First-principles data

Sr2Ag5Sn3 [Ibam, orthorhombic]
functional: r2SCAN meta-GGA
computed VBM–CBM gap: 0.0 eV

Sc3Cu4Ge4 [Immm, orthorhombic]
functional: r²SCAN+rVV10
bulk elastic modulus: 122 GPa

HfPdGa(30-32) slab [P-62m, hexagonal]
functional: r2SCAN meta-GGA
specific surface energy: 1.8 J/m²

Li2Ni3Sb2 [R3m, rhombohedral]
functional: r2SCAN meta-GGA
average volume per atom: 15 Å³/atom

Ca2Bi2O5 [P21/m, monoclinic]
functional: r²SCAN+rVV10
remark: no self-trapped carrier was found
self-trapped hole (STH) binding energy: 0.00 eV

Na6MgO4 [P63mc, hexagonal]
functional: HSE06 hybrid DFT
computed lowest direct bandgap: 3.75 eV

AgZnGaTe3 [P-4, tetragonal]
functional: r²SCAN+rVV10
bulk elastic modulus: 50 GPa

SrPd2In [P63/mmc]
functional: r2SCAN meta-GGA
heat of formation: -0.7 eV/atom

NaLiZnP2O7 [P21/c]
functional: r2SCAN meta-GGA
computed VBM–CBM gap: 5.1 eV

CdZn4Te5 [I-4]
functional: r²SCAN for the defects, against the other code's G0W0 band edges
Fermi-level limit for hole doping measured upward from the one-shot GW valence band top: 0.06 eV
n-type dopability limit E_C − E_F (E_C from one-shot GW): -0.14 eV

CsNaTe(001) slab [P4/nmm, tetragonal]
functional: r2SCAN meta-GGA
valence band maximum below the vacuum level: 3.0 eV

Bi2Sn2Te5 [P-3m1, trigonal]
functional: HSE06+D3
computed lowest direct bandgap: 0.48 eV
computed band-gap energy (incl. SOC): 0.07 eV
crystal density: 7.59 g/cc
decomposition energy ΔE_d (compound minus competing phases): 0 meV/atom

SrZrO3 [Pnma], (121) surface
functional: DFT (PBEsol)
specific surface energy: 1.2 J/m²

lizardite (Mg3Si2O5(OH)4) [P31m, trigonal], scheme: MBD-FI, parts: layers
functional: HSE06 without dispersion (on r²SCAN+rVV10's structures)
exfoliation energy E_exf at the HSE06 level with no vdW term: 19.4 meV Å⁻²

Dy2RhAl4Si2(001) slab [I4/mmm, tetragonal]
functional: r2SCAN meta-GGA
work function Φ: 2.6 eV

1T-rhodium ditelluride
functional: r²SCAN+rVV10
energy of exfoliation: 44.7 meV Å⁻²
non-dispersion part of the exfoliation energy: 25.23 meV Å⁻²

Li3Sb17S27 [P1, triclinic], neutral S-site vacancy (V_S)
functional: r²SCAN+rVV10
total magnetic moment change ΔM upon vacancy formation: 0.00 μ_B

AgCdAlTe3 [C2221, orthorhombic]
functional: r²SCAN+rVV10
net spin moment: 0.0 μB per atom

La2BiO5 [P21/c, monoclinic]
functional: HSE06 hybrid DFT
heat of formation: -2.5 eV/atom

Mg4Ag2Ga5(011) slab [P2/m, monoclinic]
functional: r2SCAN meta-GGA
specific surface energy: 0.8 J/m²

Bi4Te3S3 [R-3m, rhombohedral]
functional: r²SCAN with spin-orbit coupling
r2SCAN+SOC band gap: 0.06 eV

NaC5H2O5N3·2H2O [P21/m, monoclinic]
functional: HSE06 hybrid DFT
net spin moment: 0.0 μB per atom

Nb3Zn3N [Fd-3m, cubic]
functional: r2SCAN meta-GGA
G: 110 GPa
Young's modulus of elasticity: 275 GPa

Ga14AlTiO24 [P1, triclinic]
functional: r2SCAN meta-GGA
remark: the magnetic order is undecided
highest magnetic moment on any atom: 0.67 μ_B
magnetization: 0.03 T
E(lowest non-FM order) − E(FM): 0.0 meV per magnetic atom